Simulation summary

compound & case & theory & remark & core-level Mo 3d5/2 binding energy (from the Fermi level, calibrated to one measured line) [eV] & core-level Mo 3d5/2 binding-energy shift (relative to the substrate's own line) [eV] \\
\hline
clean Mo(110) surface & surface Mo atom (bonded to 10 Mo, and to 3 C of the adsorbate; 0.1 Å above the adsorbate-free surface's top heavy atom) beside reacted PhSH (split into C6H5S (on Mo) and H (on Mo)), areal coverage of 0.89 per square nanometer & RPBE ΔSCF on r2SCAN+rVV10 geometries & its lab check passed, but had no case like this; other products may be lower & 227.79 & -0.11 \\